Calculated properties

## amorphous In-Ga-Zn oxide (In:Ga:Zn = 2:3:1), O atom (bonded to 1 In and 2 Ga; 2.98 Å from the defect) at interstitial H (charge +1; as a hydroxyl; nearest metals Ga at 2.6 Å, Zn at 2.6 Å, In at 2.7 Å, In at 2.7 Å and In at 2.7 Å)
HSE06 on r2SCAN geometries results
remark: such values missed their lab check; a learned potential made the glass; the structure isn't a minimum in HSE06; includes a lasting rearrangement of the glass
¹⁷O quadrupole coupling constant (C_Q): 5.60 MHz

## amorphous InZnO_x (In/Zn = 2/1), O atom (bonded to 2 In and 1 Zn; to 3 In and 1 Zn without the defect; 3.12 Å from the defect) at interstitial H (charge +1; as a hydroxyl; nearest metals In at 2.5 Å, In at 2.6 Å, Zn at 2.7 Å, In at 2.8 Å and Zn at 2.9 Å)
HSE06 on r2SCAN geometries results
remark: such values missed their lab check; a learned potential made the glass
¹⁷O quadrupole coupling constant (C_Q): 2.94 MHz

## a-InGaZnO (In:Ga:Zn = 1:3:6), O atom (bonded to 1 Ga and 3 Zn; 3.80 Å from the defect) at an O vacancy (charge +2; the missing O was bonded to 1 Ga and 2 Zn; nearest metals Zn at 2.3 Å, Zn at 2.4 Å, Ga at 2.5 Å, Zn at 2.9 Å and Ga at 3.0 Å)
LAK on r2SCAN geometries results
remark: such values missed their lab check; a learned potential made the glass
¹⁷O quadrupole coupling constant (C_Q): -2.34 MHz

## amorphous In-Ga-Zn oxide (In:Ga:Zn = 3:2:1), O atom (bonded to 2 In and 2 Ga; 2.71 Å from the defect) at interstitial H (charge +1; as a hydroxyl; nearest metals In at 2.4 Å, In at 2.6 Å, Ga at 3.0 Å, In at 3.1 Å and In at 3.3 Å)
r²SCAN results
remark: such values missed their lab check; a learned potential made the glass
¹⁷O quadrupole coupling constant (C_Q): 3.72 MHz
EFG asymmetry parameter η: 0.73

## amorphous In-Ga-Zn oxide (In:Ga:Zn = 1:3:2), O atom (bonded to 1 In, 1 Ga and 1 Zn; 3.76 Å from the defect) at an O vacancy (charge +2; the missing O was bonded to 1 In, 2 Ga and 1 Zn; nearest metals In at 2.1 Å, Zn at 2.3 Å, Ga at 2.4 Å, Ga at 2.4 Å and In at 2.8 Å)
HSE06 on r2SCAN geometries results
remark: such values missed their lab check; a learned potential made the glass
¹⁷O quadrupole coupling constant (C_Q): 4.64 MHz

## amorphous InZnO_x (In/Zn = 1/2), O atom (neighbours Zn at 1.93 Å (which has 4 O), Zn at 2.01 Å (5 O), Zn at 2.10 Å (4 O), In at 2.14 Å (5 O); 2.03 Å from the defect) at an O vacancy (charge +2; the missing O was bonded to 2 In and 2 Zn; nearest metals In at 2.4 Å, In at 2.4 Å, Zn at 2.5 Å, Zn at 2.5 Å and Zn at 2.8 Å)
r²SCAN results
remark: such values missed their lab check; a learned potential made the glass; includes a lasting rearrangement of the glass
¹⁷O quadrupole coupling constant (C_Q): 3.27 MHz
EFG asymmetry parameter η: 0.82

## amorphous InGaO_x (In/Ga = 2/1), O atom (bonded to 3 In and 1 Ga; 2.60 Å from the defect) at an O vacancy holding two H (charge +2; as one H on metal and a hydroxyl; the missing O was bonded to 2 In and 2 Ga; nearest metals Ga at 1.9 Å, In at 2.2 Å, In at 2.3 Å, Ga at 3.3 Å and Ga at 3.5 Å)
LAK on r2SCAN geometries results
remark: such values missed their lab check; a learned potential made the glass
¹⁷O quadrupole coupling constant (C_Q): -2.63 MHz

## amorphous InGaZnO4 with a low mass density of 5.24 g cm⁻³, O atom (bonded to 1 Ga and 2 Zn; 3.15 Å from the defect) at an O vacancy with one H 2.8 Å away (charge -1; as H on metal; the missing O was bonded to 2 Ga and 2 Zn; the metals nearest to the vacant site are Ga at 1.5 Å, Ga at 1.6 Å, Zn at 2.5 Å, Zn at 2.8 Å and Ga at 3.6 Å)
r²SCAN results
remark: such values missed their lab check; a learned potential made the glass; metals trap two of the electrons, and in HSE06 such forms are almost never as stable as charge +1
¹⁷O quadrupole coupling constant (C_Q): -3.90 MHz
EFG asymmetry parameter η: 0.84

## amorphous In-Ga-Zn oxide (In:Ga:Zn = 1:2:1), O atom (bonded to 1 In and 2 Ga; 3.24 Å from the defect) at an O vacancy (charge 0; the missing O was bonded to 1 In, 1 Ga and 1 Zn; nearest metals Ga at 1.6 Å, Zn at 1.8 Å, In at 2.5 Å, Zn at 3.2 Å and Ga at 3.3 Å)
LAK on r2SCAN geometries results
remark: such values missed their lab check; a learned potential made the glass
¹⁷O quadrupole coupling constant (C_Q): 5.66 MHz

## amorphous GaZnO_x (Ga/Zn = 1/1), O atom (bonded to 2 Ga and 1 Zn at 1.82 to 1.95 Å) (the higher in coupling of 2 such), quenched structure 6, no defects
r2SCAN with semicore states results
remark: such values missed their lab check; a learned potential made the glass
¹⁷O quadrupole coupling constant (C_Q): 6.37 MHz

## amorphous In-Ga oxide (In:Ga = 1:1), O atom (bonded to 3 In at 2.05 to 2.13 Å), defect-free, quenched sample 7
LAK on r2SCAN geometries results
remark: such values missed their lab check; a learned potential made the glass
¹⁷O quadrupole coupling constant (C_Q): 4.64 MHz

## amorphous GaZnO_x (Ga/Zn = 5/1), O atom (bonded to 3 Ga; 2.47 Å from the defect) at an O vacancy (charge +2; the missing O was bonded to 3 Ga; nearest metals Ga at 2.3 Å, Ga at 2.3 Å, Ga at 2.9 Å, Ga at 3.0 Å and Zn at 3.3 Å)
r²SCAN results
remark: such values missed their lab check; a learned potential made the glass; includes a lasting rearrangement of the glass
¹⁷O quadrupole coupling constant (C_Q): 5.80 MHz
EFG asymmetry parameter η: 0.31

## amorphous GaZnO_x (Ga/Zn = 1/2), O atom (bonded to 2 Ga and 2 Zn; 3.64 Å from the defect) at an O vacancy (charge 0; the missing O was bonded to 1 Ga and 3 Zn; nearest metals Ga at 1.4 Å, Zn at 1.6 Å, Zn at 2.2 Å, Zn at 2.3 Å and Zn at 3.2 Å)
r²SCAN results
remark: such values missed their lab check; a learned potential made the glass
¹⁷O quadrupole coupling constant (C_Q): 1.80 MHz
EFG asymmetry parameter η: 0.34

## amorphous InGaO_x (In/Ga = 1/2), O atom (bonded to 2 In and 1 Ga; 3.15 Å from the defect) at interstitial H (charge -1; as H on metal; nearest metals In at 1.8 Å, In at 2.0 Å, Ga at 2.7 Å, Ga at 2.9 Å and Ga at 3.0 Å)
r²SCAN results
remark: such values missed their lab check; a learned potential made the glass; usually not the lowest form at this charge
¹⁷O quadrupole coupling constant (C_Q): 5.11 MHz
EFG asymmetry parameter η: 0.03

## amorphous InZnO_x (In/Zn = 1/5), O atom (bonded to 4 Zn; 2.67 Å from the defect) at an O vacancy holding two H (charge +2; as one H on metal and a hydroxyl; the missing O was bonded to 4 Zn; nearest metals Zn at 1.9 Å, Zn at 2.0 Å, Zn at 2.2 Å, Zn at 2.4 Å and Zn at 2.7 Å)
HSE06 on r2SCAN geometries results
remark: such values missed their lab check; a learned potential made the glass
¹⁷O quadrupole coupling constant (C_Q): -3.22 MHz

## amorphous InZnO_x (In/Zn = 5/1), O atom (of a hydroxyl; neighbours In at 2.26 Å (which has 6 O), In at 2.30 Å (5 O), In at 2.33 Å (6 O); H at 1.007 Å; 1.01 Å from the defect) at interstitial H (charge +1; as a hydroxyl; nearest metals In at 2.6 Å, In at 2.7 Å, In at 2.8 Å, In at 2.9 Å and In at 3.0 Å)
LAK on r2SCAN geometries results
remark: such values missed their lab check; a learned potential made the glass; the sign means little, as η is near 1
¹⁷O quadrupole coupling constant (C_Q): -3.12 MHz
EFG asymmetry parameter η: 0.74